Relaxed structures from a DFT study of a Si vacancy near the interface of SiO2 on Si0.75Ge0.25(110) strained to Si

They can include metastable forms and reference structures, such as a clean host or a free molecule. Learned potentials proposed many of the starting structures, and made any amorphous part.

A periodic cell (Ge24H6O73Si127, charge +2), relaxed in HSE06:
230
Lattice="10.8886 0 0 0 11.5491 0 -0.1192 0.8476 31.2664" pbc="T T T"
Si 1.51 4.095 0.547
Si 1.501 0.326 0.631
Si 7.964 6.092 0.63
Si 7.933 2.171 0.656
Si 2.863 6.038 0.678
Si 1.472 7.905 0.652
Si 2.728 9.887 0.717
Si 2.904 2.207 0.786
Si 6.69 4.146 0.847
Si 6.704 8.044 0.84
Si 8.066 9.945 0.8
Si 6.63 0.229 0.87
Si 0.001 0.309 2.511
Si 9.497 2.21 2.48
Si 0.012 4.13 2.456
Si 9.49 6.036 2.467
Ge 0.021 7.955 2.575
Si 9.539 9.93 2.615
Si 4.027 6.053 2.716
Si 3.986 9.915 2.705
Si 5.344 0.255 2.798
Si 4.053 2.189 2.798
Ge 5.407 4.13 2.82
Ge 5.387 8.002 2.797
Si 1.23 0.281 4.541
Si 8.139 2.202 4.477
Si 1.282 4.17 4.479
Si 8.192 6.062 4.49
Si 6.781 0.294 4.63
Ge 2.607 2.208 4.643
Si 2.673 6.047 4.606
Si 1.306 7.951 4.615
Ge 2.643 9.917 4.645
Ge 8.179 9.907 4.595
Si 6.859 4.146 4.675
Si 6.804 7.958 4.679
Si 10.84 0.244 6.503
Ge 9.47 2.18 6.515
Ge 10.85 4.171 6.472
Si 4.08 6.041 6.513
Si 9.488 6.112 6.451
Si 10.858 7.994 6.541
Si 5.459 0.276 6.565
Ge 4.07 2.214 6.591
Si 5.485 4.131 6.567
Si 5.41 7.984 6.583
Si 4.061 9.925 6.583
Si 9.499 9.897 6.574
Si 8.06 2.197 8.439
Si 1.32 4.085 8.441
Ge 8.115 6.091 8.4
Ge 1.298 0.314 8.48
Si 6.785 0.255 8.526
Si 2.708 2.224 8.537
Si 6.776 4.138 8.541
Ge 2.7 6.065 8.482
Si 1.315 8.014 8.471
Si 6.722 8.023 8.529
Si 2.711 9.888 8.526
Si 8.141 9.894 8.489
Si 0.077 4.232 10.411
Si 4.054 6.095 10.433
Ge 9.491 6.099 10.398
Si 0.035 8.057 10.436
Si 9.473 9.937 10.421
Si 10.836 0.284 10.462
Si 4.004 2.204 10.469
Ge 5.393 4.133 10.47
Si 5.414 7.989 10.483
Si 4.013 9.868 10.477
Ge 5.387 11.811 10.455
Si 8.183 2.171 12.248
Ge 2.661 6.076 12.347
Si 2.684 2.178 12.395
Si 1.313 4.075 12.388
Si 6.825 4.086 12.362
Ge 8.13 6.067 12.405
Si 1.287 8.031 12.421
Si 6.722 7.996 12.438
Si 2.689 9.9 12.411
Ge 8.154 9.887 12.402
Si 1.317 11.828 12.369
Si 6.798 11.839 12.372
Ge 9.547 2.215 14.197
Si 4.063 2.166 14.295
Si 5.456 4.042 14.303
Si 0.002 4.165 14.316
Ge 4.113 6.049 14.319
Si 9.53 6.077 14.319
Si 5.43 11.832 14.311
Si -0.027 7.986 14.37
Si 5.413 8.034 14.389
Si 4.024 9.933 14.378
Si 9.479 9.863 14.387
Ge 0.021 11.77 14.368
Ge 8.196 2.188 16.232
Si 1.472 4.093 16.152
Si 6.747 4.09 16.245
Ge 8.067 6.063 16.194
Si 6.759 11.822 16.236
Si 2.794 2.165 16.258
Si 2.742 6.025 16.257
Si 8.073 9.902 16.264
Si 1.368 11.85 16.342
Ge 1.32 7.972 16.365
Si 6.673 8.023 16.393
Si 2.723 9.928 16.372
Si 9.522 5.943 18.043
Si 9.685 2.328 18.149
Si 0.198 4.201 18.065
Si 4.131 2.175 18.206
Si 5.454 4.101 18.228
Si 4.042 5.978 18.203
Si 9.415 9.968 18.171
Si 5.465 11.792 18.206
Si 10.67 7.973 18.25
Si -0.029 11.81 18.258
Si 5.275 7.944 18.383
Si 4.005 9.98 18.384
O 8.615 2.753 19.318
O 8.604 5.498 19.332
H 3.196 2.163 19.367
O 1.041 4.338 19.479
O 3.105 5.951 19.542
O 6.465 11.724 19.5
O 6.401 4.107 19.573
O 8.545 10.109 19.557
O 0.855 11.592 19.617
O 3.125 10.306 19.738
O 6.086 7.676 19.799
Si 7.978 4.122 19.921
Si 1.916 5.326 20.432
Si 0.291 7.925 20.537
Si 7.438 10.862 20.462
Si 1.775 10.664 20.582
O 1.028 6.551 20.988
O 1.095 9.257 20.97
H 9.857 7.961 21.181
Si 6.111 8.194 21.334
O 6.649 9.718 21.276
O 8.324 4.105 21.465
O 8.087 11.902 21.502
O 2.502 4.505 21.669
O 1.953 11.47 21.95
O 4.633 8.227 22.001
O 6.997 7.222 22.289
O 3.085 2.1 22.572
O 4.95 3.965 22.559
Si 3.359 3.68 22.739
Si 8.737 4.598 22.932
Si 7.708 0.833 23.004
O 6.618 2.013 22.998
O 9.186 6.16 22.991
Si 2.081 0.983 23.164
O 9.967 3.718 23.463
Si 8.108 7.27 23.488
O 0.709 1.691 23.643
Si 6.087 3.412 23.587
Si 4.451 8.345 23.61
O 8.424 8.861 23.662
O 9.041 1.271 23.769
O 7.364 4.387 23.778
O 7.027 11.155 23.765
O 3.219 9.296 23.977
Si 10.212 2.288 24.185
O 4.11 6.876 24.215
O 5.833 8.918 24.24
O 2.947 4.048 24.267
Si 7.237 9.711 24.409
O 2.693 11.784 24.463
O 0.804 10.078 24.838
H 0.386 9.219 24.858
O 5.354 3.275 25.032
O 7.848 6.839 25.046
Si 2.401 10.274 24.975
Si 3.912 3.803 25.553
O 10.117 2.529 25.791
Si 3.616 6.7 25.751
O 2.014 6.954 25.873
O 7.593 9.938 25.966
O 10.301 7.146 26.141
O 9.07 4.878 26.345
O 4.021 5.236 26.301
Si 8.821 6.471 26.289
O 3.281 2.695 26.528
O 2.891 10.027 26.504
H 6.644 12.264 26.474
O 4.381 7.842 26.586
Si 0.815 7.042 26.947
Si 9.474 3.44 26.96
Si 6.771 10.902 26.991
O 5.329 10.258 27.231
Si 4.085 9.268 27.286
O 8.141 7.033 27.641
O 8.149 2.807 27.659
O 1.405 1.315 27.82
O 0.891 5.791 27.937
O 1.008 8.328 27.893
Si 2.673 2.299 27.953
O 10.501 3.597 28.205
O 7.504 10.919 28.432
O 9.893 12.047 28.575
O 2.193 3.644 28.723
O 9.693 9.45 28.741
Si 0.809 4.47 28.828
O 3.854 8.869 28.847
O 3.767 1.516 28.859
Si 7.483 3.366 29.021
O 7.409 4.962 28.979
Si 7.439 6.559 29.003
Si 0.564 12.134 28.979
O 5.962 2.858 29.129
O 5.932 7.144 29.106
Si 0.367 9.199 29.069
Si 8.945 10.839 29.095
O 1.128 10.626 29.165
Si 4.768 7.986 29.849
Si 4.815 2.085 29.937
O 8.332 2.924 30.348
O 8.322 7.005 30.307
O 0.68 1.338 30.415
O 0.56 4.847 30.387
O 0.493 8.523 30.534
O 3.792 6.981 30.673
O 8.842 10.931 30.705
O 5.511 0.923 30.823
O 4.006 3.063 30.944
O 5.502 9 30.875
H 3.577 10.756 30.866
H 5.574 5.029 31.02

A periodic cell (Ge24H6O73Si127, charge +1, net moment 1 μB), relaxed in HSE06:
230
Lattice="10.8886 0 0 0 11.5491 0 -0.1192 0.8476 31.2664" pbc="T T T"
Si 1.511 4.095 0.572
Si 1.502 0.332 0.663
Si 7.937 2.179 0.717
Si 2.868 6.039 0.705
Si 7.971 6.101 0.651
Si 1.479 7.908 0.683
Si 2.907 2.211 0.813
Si 2.733 9.894 0.756
Si 8.066 9.951 0.825
Si 6.633 0.235 0.906
Si 6.696 4.155 0.881
Si 6.702 8.048 0.862
Si 0.001 0.319 2.542
Si 0.015 4.128 2.487
Si 9.497 6.037 2.489
Si 9.491 2.214 2.572
Ge 0.026 7.959 2.6
Si 9.546 9.935 2.635
Si 4.028 6.047 2.747
Si 3.991 9.927 2.744
Si 5.355 0.266 2.838
Si 4.056 2.195 2.823
Ge 5.383 8.005 2.82
Ge 5.419 4.131 2.859
Si 1.271 4.164 4.52
Si 8.2 6.057 4.513
Si 1.224 0.295 4.575
Si 8.172 2.205 4.628
Si 2.673 6.042 4.642
Si 1.314 7.952 4.642
Ge 8.186 9.916 4.614
Si 6.794 0.306 4.671
Ge 2.613 2.214 4.671
Si 6.869 4.141 4.713
Si 6.822 7.96 4.69
Ge 2.643 9.928 4.684
Si 10.825 0.262 6.54
Ge 10.851 4.155 6.531
Si 4.107 6.044 6.533
Si 9.488 6.099 6.478
Si 5.485 0.289 6.611
Ge 4.085 2.222 6.611
Si 5.509 4.132 6.612
Si 5.432 7.985 6.589
Si 10.848 7.989 6.555
Si 4.092 9.932 6.603
Si 9.504 9.899 6.594
Ge 9.442 2.185 6.755
Ge 8.117 6.069 8.432
Ge 1.34 0.311 8.462
Si 2.708 2.25 8.543
Si 1.338 4.13 8.48
Ge 2.719 6.078 8.476
Si 1.316 8.014 8.47
Si 6.739 8.016 8.535
Si 2.724 9.868 8.522
Si 8.132 9.904 8.499
Si 6.799 0.288 8.569
Si 6.796 4.097 8.58
Si 8.152 2.18 8.929
Si 0.015 4.116 10.397
Si 4.049 6.129 10.432
Ge 9.537 6.076 10.394
Si 0.037 8.038 10.435
Si 9.473 9.913 10.419
Si 0.035 11.717 10.44
Ge 5.35 11.787 10.45
Si 4.006 2.211 10.468
Ge 5.369 4.162 10.467
Si 5.428 7.995 10.483
Si 3.999 9.849 10.478
Si 8.175 2.168 11.861
Si 1.32 4.117 12.333
Si 6.82 4.069 12.332
Ge 2.673 6.087 12.35
Si 6.788 11.865 12.333
Si 2.678 2.207 12.384
Ge 8.131 6.053 12.369
Si 1.286 8.034 12.418
Si 6.737 7.995 12.431
Si 2.695 9.887 12.415
Ge 8.144 9.905 12.392
Si 1.345 11.831 12.365
Ge 9.501 2.224 13.97
Si -0.007 4.153 14.245
Si 4.065 2.178 14.276
Si 5.465 4.049 14.276
Ge 4.129 6.058 14.301
Si 9.523 6.069 14.29
Ge -0.006 11.796 14.319
Si 5.442 11.85 14.278
Si -0.042 7.985 14.351
Si 5.425 8.041 14.381
Si 4.043 9.944 14.363
Si 9.477 9.871 14.367
Ge 8.222 2.2 16.087
Si 1.453 4.09 16.101
Si 2.792 2.175 16.233
Si 6.753 4.085 16.218
Si 2.733 6.021 16.224
Ge 8.063 6.064 16.168
Si 8.069 9.917 16.245
Si 6.765 11.844 16.206
Ge 1.32 7.975 16.334
Si 2.711 9.942 16.34
Si 1.353 11.869 16.296
Si 6.678 8.031 16.381
Si 0.194 4.207 18.021
Si 9.518 5.947 18.012
Si 9.676 2.339 18.052
Si 9.413 9.98 18.145
Si 4.128 2.184 18.184
Si 5.462 4.104 18.198
Si 4.035 5.972 18.171
Si 10.662 7.979 18.213
Si -0.036 11.825 18.216
Si 5.468 11.805 18.175
Si 5.259 7.949 18.356
Si 3.994 9.998 18.352
O 8.576 2.756 19.204
O 8.613 5.5 19.316
H 3.203 2.178 19.353
O 1.032 4.339 19.444
O 3.121 5.924 19.53
O 8.552 10.122 19.541
O 6.452 11.719 19.486
O 6.394 4.126 19.561
O 0.843 11.617 19.587
O 3.119 10.334 19.715
O 6.058 7.677 19.784
Si 7.98 4.114 19.87
Si 1.907 5.322 20.399
Si 7.434 10.862 20.44
Si 0.285 7.93 20.491
Si 1.759 10.679 20.546
O 1.032 6.56 20.947
O 1.084 9.266 20.925
H 9.861 7.961 21.157
Si 6.101 8.194 21.315
O 6.655 9.711 21.26
O 8.363 4.048 21.413
O 8.072 11.902 21.493
O 2.46 4.504 21.659
O 1.92 11.464 21.934
O 4.629 8.236 21.998
O 6.98 7.216 22.276
O 4.911 3.948 22.533
O 3.038 2.096 22.565
Si 3.318 3.675 22.723
Si 8.724 4.575 22.883
O 9.167 6.139 22.947
Si 7.68 0.822 22.993
O 6.576 1.99 22.986
Si 2.043 0.97 23.152
O 9.94 3.709 23.47
Si 8.1 7.249 23.468
O 0.667 1.667 23.642
Si 6.055 3.403 23.553
Si 4.45 8.342 23.606
O 8.421 8.84 23.65
O 7.334 4.38 23.706
O 7.012 11.133 23.749
O 8.996 1.274 23.78
O 3.227 9.302 23.979
Si 10.179 2.279 24.191
O 4.095 6.875 24.21
O 5.837 8.895 24.246
O 2.925 4.043 24.258
Si 7.239 9.694 24.399
O 2.664 11.779 24.453
H 0.404 9.181 24.853
O 0.806 10.048 24.854
O 5.341 3.286 25.009
O 7.86 6.813 25.031
Si 2.4 10.269 24.978
Si 3.897 3.801 25.541
Si 3.603 6.702 25.747
O 10.096 2.518 25.8
O 2.003 6.963 25.874
O 7.608 9.93 25.951
O 10.295 7.132 26.157
O 4.002 5.234 26.29
Si 8.813 6.458 26.294
O 9.057 4.864 26.362
O 3.281 2.691 26.524
O 2.905 10.033 26.505
H 6.658 12.252 26.462
O 4.376 7.836 26.584
Si 9.475 3.431 26.982
Si 0.812 7.043 26.96
Si 6.789 10.892 26.982
O 5.347 10.245 27.217
Si 4.095 9.264 27.288
O 8.123 7.027 27.638
O 8.167 2.798 27.71
O 1.424 1.314 27.842
O 0.907 5.79 27.946
O 1.006 8.328 27.906
Si 2.691 2.301 27.962
O 10.523 3.597 28.206
O 7.523 10.915 28.42
O 9.909 12.046 28.593
O 2.212 3.65 28.725
Si 0.826 4.47 28.841
O 3.869 8.87 28.849
O 9.703 9.451 28.765
O 3.798 1.529 28.859
O 7.436 4.964 29.003
Si 7.441 6.561 29.018
Si 0.58 12.133 29.002
Si 7.507 3.368 29.074
O 5.927 7.131 29.116
Si 0.378 9.199 29.09
Si 8.953 10.841 29.111
O 5.984 2.867 29.174
O 1.143 10.624 29.174
Si 4.772 7.986 29.864
Si 4.825 2.093 29.964
O 8.319 7.022 30.318
O 0.694 1.335 30.435
O 8.352 2.939 30.406
O 0.576 4.846 30.398
O 0.511 8.527 30.553
O 3.789 6.992 30.688
O 8.826 10.94 30.714
O 5.513 0.931 30.853
O 5.516 9.001 30.879
H 3.575 10.765 30.898
O 3.997 3.068 30.955
H 5.584 5.03 31.048

A periodic cell (Ge24H6O73Si127), relaxed in HSE06:
230
Lattice="10.8886 0 0 0 11.5491 0 -0.1192 0.8476 31.2664" pbc="T T T"
Si 1.512 4.158 0.558
Si 1.5 0.386 0.674
Si 7.95 2.237 0.688
Si 2.87 6.103 0.7
Si 7.982 6.16 0.655
Si 1.476 7.968 0.695
Si 2.904 2.269 0.811
Si 2.734 9.953 0.769
Si 8.071 10.013 0.832
Si 6.641 0.299 0.911
Si 6.704 4.213 0.871
Si 6.715 8.111 0.865
Si 9.505 2.287 2.512
Si 0.02 4.21 2.46
Si 9.499 6.12 2.498
Si 0.009 0.387 2.565
Ge 0.035 8.042 2.62
Si 4.041 6.136 2.729
Si 9.543 10.009 2.65
Si 5.362 0.333 2.843
Si 4.059 2.259 2.818
Ge 5.409 4.208 2.836
Ge 5.399 8.086 2.819
Si 3.996 9.999 2.754
Si 8.156 2.292 4.513
Si 1.317 4.263 4.46
Si 8.184 6.147 4.519
Si 1.234 0.369 4.611
Si 2.692 6.145 4.62
Ge 8.188 9.995 4.64
Si 6.794 0.387 4.682
Ge 2.625 2.287 4.675
Si 6.854 4.222 4.686
Si 1.335 8.053 4.66
Si 6.799 8.053 4.717
Ge 2.677 10.032 4.715
Ge 0.005 4.255 6.431
Ge 9.48 2.297 6.521
Si 4.09 6.127 6.53
Si 9.5 6.186 6.465
Si 10.831 0.349 6.583
Ge 4.07 2.286 6.64
Si 5.482 4.218 6.585
Si -0.02 8.072 6.574
Si 5.383 8.099 6.616
Si 9.513 9.979 6.622
Si 5.564 0.418 6.69
Si 4.082 10.085 6.685
Si 1.293 4.164 8.438
Ge 8.085 6.215 8.396
Si 6.818 4.208 8.503
Ge 2.702 6.097 8.482
Si 1.345 8.069 8.495
Si 6.713 8.145 8.538
Si 8.153 10.012 8.545
Si 7.002 0.513 8.632
Si 2.654 2.277 8.566
Si 2.646 10.012 8.594
Ge 1.143 0.424 8.67
Si 8.453 2.532 8.687
Si 10.535 3.904 10.101
Ge 9.526 6.074 10.336
Si 4.072 6.061 10.426
Si 0.025 8.03 10.432
Ge 5.447 0.294 10.461
Si 4.005 2.203 10.466
Ge 5.452 4.103 10.453
Si 5.392 7.987 10.483
Si 4.035 9.901 10.483
Si 9.489 9.902 10.471
Si 10.524 0.443 10.722
Si 8.453 1.859 12.11
Si 1.101 3.94 12.152
Si 6.988 3.855 12.265
Ge 2.56 5.92 12.257
Ge 8.141 5.944 12.33
Si 2.618 2.14 12.354
Si 6.711 7.868 12.426
Si 1.307 7.96 12.392
Ge 8.122 9.761 12.413
Si 2.682 9.859 12.406
Si 1.286 11.758 12.393
Si 6.819 11.751 12.41
Si 4.047 2.105 14.24
Ge 9.523 2.103 14.229
Si 5.528 3.92 14.191
Si -0.018 4.058 14.219
Ge 4.091 5.895 14.211
Si 9.527 5.987 14.263
Si -0.027 7.902 14.334
Si 5.368 7.914 14.35
Si 5.413 11.757 14.296
Si 4.024 9.848 14.36
Si 9.48 9.782 14.382
Ge 0.032 11.691 14.413
Si 1.454 4.011 16.074
Ge 8.067 5.98 16.148
Si 2.797 2.099 16.219
Ge 8.183 2.106 16.238
Si 6.738 4.008 16.193
Si 2.76 5.918 16.197
Si 8.045 9.818 16.243
Si 6.733 11.746 16.232
Ge 1.336 7.877 16.319
Si 6.649 7.927 16.353
Si 2.733 9.836 16.363
Si 1.395 11.765 16.356
Si 0.189 4.126 17.998
Si 9.523 5.874 17.996
Si 9.675 2.258 18.134
Si 9.404 9.908 18.137
Si 4.124 2.115 18.172
Si 5.459 4.032 18.175
Si 4.043 5.901 18.159
Si 10.671 7.908 18.201
Si -0.027 11.745 18.241
Si 5.449 11.722 18.196
Si 5.27 7.871 18.359
Si 3.994 9.905 18.38
H 3.194 2.122 19.339
O 8.624 5.439 19.311
O 8.668 2.693 19.365
O 1.041 4.268 19.418
O 6.419 4.032 19.519
O 3.107 5.882 19.508
O 8.557 10.073 19.548
O 6.448 11.672 19.503
O 0.814 11.518 19.636
O 3.102 10.236 19.739
O 6.077 7.611 19.792
Si 7.988 4.067 19.892
Si 1.903 5.259 20.372
Si 7.442 10.817 20.442
Si 0.279 7.857 20.484
Si 1.75 10.591 20.577
O 1.013 6.479 20.941
O 1.076 9.181 20.975
H 9.847 7.883 21.137
Si 6.111 8.149 21.312
O 6.667 9.665 21.268
O 8.269 4.095 21.456
O 8.076 11.86 21.501
O 2.475 4.447 21.632
O 4.638 8.202 21.997
O 1.926 11.405 21.953
O 6.984 7.183 22.294
O 4.924 3.921 22.54
O 3.051 2.056 22.564
Si 3.329 3.638 22.71
Si 8.706 4.571 22.915
Si 7.688 0.8 22.992
O 6.6 1.983 22.995
O 9.175 6.127 22.997
Si 2.044 0.938 23.148
O 9.932 3.68 23.441
Si 8.102 7.245 23.482
O 0.672 1.652 23.634
Si 6.063 3.387 23.572
Si 4.458 8.328 23.601
O 8.424 8.838 23.644
O 9.008 1.239 23.786
O 7.338 4.363 23.775
O 7 11.125 23.754
O 3.237 9.294 23.968
Si 10.181 2.263 24.182
O 2.923 4.023 24.239
O 4.097 6.869 24.218
O 5.84 8.882 24.248
Si 7.24 9.686 24.397
O 2.657 11.764 24.462
H 0.415 9.144 24.807
O 0.807 10.015 24.843
O 5.328 3.265 25.018
O 7.85 6.835 25.05
Si 2.4 10.248 24.97
Si 3.883 3.793 25.532
O 10.094 2.533 25.787
Si 3.604 6.706 25.754
O 2.009 6.996 25.88
O 7.619 9.927 25.948
O 10.3 7.178 26.145
O 3.981 5.227 26.282
Si 8.825 6.49 26.298
O 9.089 4.898 26.355
H 6.683 12.26 26.439
O 3.263 2.69 26.518
O 2.901 10.015 26.497
O 4.387 7.83 26.596
Si 9.479 3.454 26.97
Si 0.81 7.076 26.959
Si 6.799 10.901 26.966
O 5.348 10.263 27.174
Si 4.106 9.272 27.278
O 8.146 7.064 27.645
O 8.154 2.84 27.681
O 1.414 1.339 27.85
O 0.889 5.804 27.918
O 1 8.344 27.927
Si 2.683 2.321 27.965
O 10.521 3.609 28.201
O 7.517 10.931 28.412
O 9.899 12.077 28.588
O 2.209 3.68 28.711
Si 0.821 4.495 28.83
O 3.886 8.915 28.844
O 9.696 9.483 28.765
O 3.791 1.559 28.867
Si 7.491 3.41 29.046
O 7.425 5.006 28.975
Si 7.451 6.603 29.021
Si 0.568 12.165 29.013
O 5.967 2.912 29.145
O 5.943 7.188 29.115
Si 0.369 9.23 29.102
Si 8.945 10.873 29.112
O 1.133 10.655 29.172
Si 4.787 8.039 29.87
Si 4.82 2.143 29.964
O 8.333 7.055 30.317
O 0.679 1.368 30.444
O 8.341 2.98 30.369
O 0.579 4.892 30.379
O 0.495 8.577 30.571
O 3.795 7.048 30.681
O 8.824 10.986 30.711
O 5.519 0.993 30.856
O 3.991 3.126 30.943
O 5.527 9.059 30.877
H 3.575 10.823 30.909
H 5.612 5.096 31.02

A periodic cell (Ge24H6O73Si127, charge -1, net moment 1 μB), relaxed in HSE06:
230
Lattice="10.8886 0 0 0 11.5491 0 -0.1192 0.8476 31.2664" pbc="T T T"
Si 1.492 4.138 0.575
Si 1.479 0.365 0.681
Si 7.927 2.213 0.681
Si 2.848 6.084 0.705
Si 7.953 6.13 0.661
Si 1.45 7.945 0.697
Si 2.885 2.247 0.817
Si 2.711 9.928 0.771
Si 8.049 9.987 0.837
Si 6.616 0.273 0.899
Si 6.673 4.184 0.87
Si 6.692 8.084 0.875
Si 9.477 2.261 2.502
Si -0.004 4.181 2.48
Si 9.467 6.086 2.504
Si 10.872 0.363 2.564
Ge -0.003 8.009 2.612
Si 4.009 6.106 2.738
Si 9.518 9.984 2.653
Si 5.335 0.304 2.829
Si 4.034 2.234 2.825
Ge 5.384 4.183 2.839
Ge 5.374 8.055 2.828
Si 3.97 9.968 2.755
Si 8.137 2.262 4.503
Si 1.27 4.227 4.504
Si 8.165 6.114 4.533
Si 1.206 0.339 4.613
Si 2.652 6.111 4.628
Ge 8.167 9.97 4.644
Si 6.765 0.358 4.665
Ge 2.594 2.261 4.68
Si 6.83 4.191 4.687
Si 1.289 8.012 4.651
Si 6.784 8.024 4.723
Ge 2.627 9.982 4.7
Ge 9.414 2.252 6.536
Ge 10.858 4.204 6.502
Si 4.068 6.106 6.526
Si 9.484 6.147 6.484
Si 5.474 0.345 6.634
Si 10.803 0.334 6.583
Ge 4.043 2.261 6.637
Si 5.45 4.199 6.582
Si 10.846 8.04 6.581
Si 5.373 8.066 6.624
Si 9.499 9.953 6.624
Si 4.024 10.028 6.662
Ge 8.095 6.125 8.43
Si 6.88 0.417 8.538
Si 6.803 4.123 8.478
Si 1.285 4.173 8.514
Ge 2.702 6.094 8.488
Si 1.336 8.064 8.499
Si 6.732 8.078 8.54
Si 8.128 9.974 8.537
Si 2.645 2.284 8.575
Si 2.617 10.017 8.594
Ge 1.118 0.444 8.674
Si 8.303 2.335 8.662
Si 10.661 3.911 10.293
Ge 5.459 4.1 10.441
Si 4.093 6.069 10.426
Ge 9.584 6.059 10.356
Si 0.014 8.059 10.433
Ge 5.433 11.828 10.446
Si 4.01 2.202 10.47
Si 5.405 7.993 10.48
Si 4.025 9.896 10.478
Si 9.497 9.949 10.457
Si 10.483 0.527 10.72
Si 8.519 1.886 12.032
Si 7.026 3.868 12.236
Si 1.225 4.05 12.216
Ge 2.643 5.998 12.305
Ge 8.166 5.965 12.326
Si 2.647 2.179 12.373
Si 6.735 7.89 12.423
Si 1.323 7.999 12.386
Ge 8.14 9.787 12.402
Si 2.682 9.903 12.403
Si 1.288 11.809 12.373
Si 6.854 11.787 12.374
Si 4.089 2.13 14.24
Ge 9.552 2.14 14.189
Si 5.571 3.947 14.175
Si 0.027 4.093 14.233
Ge 4.162 5.946 14.232
Si 9.551 6.009 14.264
Si -0.009 7.929 14.327
Si 4.052 9.886 14.345
Si 5.457 11.788 14.274
Si 5.415 7.963 14.361
Si 9.504 9.812 14.373
Ge 0.054 11.724 14.403
Si 1.488 4.041 16.087
Si 2.83 2.126 16.215
Ge 8.225 2.14 16.213
Si 6.772 4.035 16.182
Si 2.795 5.948 16.194
Ge 8.094 6.012 16.152
Si 8.086 9.854 16.246
Si 6.772 11.779 16.218
Ge 1.366 7.906 16.306
Si 1.42 11.795 16.346
Si 6.69 7.969 16.361
Si 2.761 9.868 16.351
Si 0.221 4.154 18.002
Si 9.551 5.899 17.998
Si 9.704 2.287 18.12
Si 9.441 9.937 18.14
Si 4.157 2.14 18.166
Si 5.49 4.058 18.158
Si 4.071 5.925 18.154
Si 10.704 7.933 18.192
Si 5.481 11.748 18.18
Si 0.005 11.778 18.235
Si 5.295 7.898 18.351
Si 4.02 9.934 18.367
H 3.237 2.148 19.342
O 8.667 5.463 19.328
O 8.698 2.716 19.359
O 1.057 4.295 19.436
O 6.449 4.063 19.507
O 3.146 5.891 19.516
O 6.472 11.684 19.498
O 8.589 10.09 19.555
O 0.847 11.56 19.635
O 3.133 10.266 19.736
O 6.092 7.63 19.794
Si 8.016 4.09 19.884
Si 1.931 5.286 20.373
Si 7.462 10.83 20.436
Si 0.309 7.884 20.472
Si 1.778 10.62 20.565
O 1.056 6.515 20.945
O 1.099 9.212 20.965
H 9.883 7.901 21.138
Si 6.124 8.166 21.31
O 6.687 9.68 21.27
O 8.271 4.103 21.458
O 8.086 11.872 21.506
O 2.491 4.472 21.642
O 4.651 8.219 22
O 1.948 11.421 21.954
O 6.991 7.196 22.297
O 3.059 2.074 22.573
O 4.934 3.932 22.55
Si 3.338 3.656 22.714
Si 8.711 4.574 22.914
Si 7.694 0.804 22.995
O 6.601 1.983 23.008
O 9.178 6.13 23.005
Si 2.054 0.95 23.149
O 9.938 3.684 23.442
Si 8.105 7.25 23.486
O 0.679 1.657 23.639
Si 6.069 3.389 23.581
Si 4.463 8.334 23.603
O 8.431 8.841 23.657
O 9.013 1.243 23.791
O 7.347 4.361 23.783
O 7.008 11.128 23.759
O 3.243 9.302 23.973
Si 10.186 2.268 24.185
O 2.928 4.037 24.244
O 4.093 6.875 24.215
O 5.844 8.886 24.256
Si 7.244 9.689 24.404
O 2.665 11.774 24.466
H 0.417 9.156 24.795
O 0.81 10.027 24.834
O 5.329 3.267 25.026
Si 2.403 10.258 24.97
O 7.841 6.836 25.051
Si 3.882 3.795 25.538
O 10.094 2.538 25.789
Si 3.596 6.705 25.751
O 1.997 6.98 25.878
O 7.618 9.93 25.956
O 10.288 7.168 26.148
O 3.985 5.231 26.285
Si 8.81 6.485 26.303
O 9.072 4.893 26.355
O 3.25 2.694 26.517
O 2.893 10.022 26.499
H 6.674 12.257 26.451
O 4.372 7.834 26.592
Si 9.463 3.451 26.972
Si 0.8 7.066 26.96
Si 6.79 10.897 26.976
O 5.339 10.258 27.173
Si 4.093 9.271 27.283
O 8.129 7.057 27.648
O 8.136 2.829 27.67
O 1.389 1.337 27.842
O 0.875 5.799 27.925
O 0.995 8.341 27.915
Si 2.662 2.315 27.962
O 10.5 3.609 28.206
O 7.503 10.919 28.421
O 9.882 12.066 28.593
O 2.19 3.675 28.707
Si 0.802 4.489 28.84
O 3.872 8.908 28.844
O 9.687 9.472 28.753
O 3.767 1.544 28.855
Si 7.462 3.396 29.035
O 7.395 4.991 28.952
Si 7.426 6.587 29.022
Si 0.553 12.157 29.012
O 5.937 2.897 29.124
O 5.917 7.174 29.108
Si 0.36 9.222 29.095
Si 8.933 10.857 29.12
O 1.122 10.648 29.158
Si 4.765 8.023 29.874
Si 4.799 2.124 29.956
O 8.306 7.029 30.318
O 0.669 1.356 30.44
O 8.31 2.963 30.354
O 0.561 4.878 30.387
O 0.484 8.561 30.557
O 3.767 7.033 30.676
O 8.812 10.954 30.717
O 5.507 0.97 30.83
O 3.967 3.099 30.938
O 5.509 9.039 30.879
H 3.543 10.798 30.903
H 5.589 5.069 31.011
